La2Pd5Cu2Ag in P4/mbm | DFT (r2SCAN) | L* value 79 | a* (CIELAB colour) -1 | CIELAB b* 6 | C* value in CIELAB color space 6
Y2AgIn8 in P4/mmm | DFT (r2SCAN) | L* value 87 | a* (CIELAB colour) 1 | CIELAB b* 2 | C* value in CIELAB color space 2
ScRu3Ga4 in Pmma | DFT (r2SCAN) | L* value 78 | a* (CIELAB colour) -2 | CIELAB b* 6 | C* value in CIELAB color space 6
YbMo6S8 in R-3 | DFT (r2SCAN) | L* value 73 | a* (CIELAB colour) -3 | CIELAB b* 7 | C* value in CIELAB color space 7
Sc2Ir5Sb in Pbam | DFT (r2SCAN) | L* value 81 | a* (CIELAB colour) -1 | CIELAB b* 0.00 | C* value in CIELAB color space 1
SrRh2GeSi in P4/nmm | DFT (r2SCAN) | L* value 77 | a* (CIELAB colour) 5 | CIELAB b* 6 | C* value in CIELAB color space 8
Sr4Ag2In in R-3m | DFT (r2SCAN) | L* value 80 | a* (CIELAB colour) 5 | CIELAB b* 14 | C* value in CIELAB color space 15
ScSn in I41/amd | DFT (r2SCAN) | L* value 78 | a* (CIELAB colour) 0.00 | CIELAB b* -2 | C* value in CIELAB color space 2